At the vdW-DF-cx level, a neutral cobalt antisite on the aluminum site (CoAl) in Al₃CoSi₂Y₃ (space group P31m) (supercell of 27 atoms) shows a density of states within about 0.4 eV of the Fermi level of 0.481 states/eV per atom, a spin polarisation near the Fermi level of -12.34 %, a net spin moment of the cell of 1.549 μB and a largest spin moment on one atom of 1.119 μB.
At the hybrid DFT (HSE06) level, a neutral zirconium antisite on the barium site (ZrBa) (site 2 of 2) in Ba₃O₉TaZr₂ (space group P3̄m1) (supercell of 30 atoms) shows a density of states within about 0.4 eV of the Fermi level of 0.228 states/eV per atom.
At the DFT (r2SCAN) level, PdScSn (space group P6̄2m) shows a density of states within about 0.4 eV of the Fermi level of 0.372 states/eV per atom.
According to SOGGA, MnAu6Cd2 (space group C2/m) (remark: not the ground state) has a density of states within about 0.4 eV of the Fermi level of 0.294 states/eV per atom, a spin polarisation near the Fermi level of -3.74 % and a largest spin moment on one atom of 3.939 μB.